Computed values

A Ga substitutional on Mg adjacent to H in an interstitial position in rock-salt magnesium monoxide (charge -1, spin 1/2, about C3v symmetry, nucleus: Mg with 6 O at 1.94 to 2.13 Å, 4.21 Å from the atom with the most spin, mean of 3 alike) was studied in r2SCAN on HSE06 geometries (remark: this charge is never the stable one), where its C_Q(²⁵Mg) equals -9.99 MHz and its Voronoi atomic spin population ρ equals 0.003 electrons.